Within DFT (PBE), CsCl-type AlPd (remark: without LO-TO splitting) is found to have a highest phonon wavenumber at q = 0 (without LO–TO splitting) of 225 cm⁻¹.
Within MACE-MPA-0+D3(BJ) (machine-learned potential), Zn4SeTe3 (space group Pm) (remark: without LO-TO splitting) is found to have a highest phonon wavenumber at q = 0 (without LO–TO splitting) of 204 cm⁻¹.
Within PET-OMat-S (machine-learned potential), Sn2SbVO6 (space group Amm2, orthorhombic) (remark: without LO-TO splitting) is found to have a highest phonon wavenumber at q = 0 (without LO–TO splitting) of 796 cm⁻¹.
SiSn (space group R-3m, rhombohedral) was studied in GFN1-xTB (tight binding) (remark: without LO-TO splitting), where its highest phonon wavenumber at q = 0 (without LO–TO splitting) equals 476 cm⁻¹.